Computed values

[r2SCAN+rVV10] clean (110) face of GaAs, reaction N (adatom) + As (top layer) → N (top layer) + As (adatom) (incorporation of an adatom), 1.35 nm² cell (remark: includes a rearrangement of the surface): Bader charge of the N atom (in the top layer) = -1.55 e
[DFT-r2SCAN] cubic scandium sesquioxide (Ia-3, No. 206), N_i defect: Bader charge of the N atom (defect charge +3) = 0.43 e, Bader charge of the N atom (defect charge +2) = 0.10 e, Bader charge of the N atom (defect charge 0) = -0.67 e, Bader charge of the N atom (defect charge -1) = -1.04 e